PBEsol gives the (010) surface of RhRu5 (Cm) (4.0 Å film) an electron work function of 4.58 eV.
PBEsol gives LuAuSi (P-6m2) a density of states within about 0.2 eV of the Fermi energy of 0.221 states/eV per atom.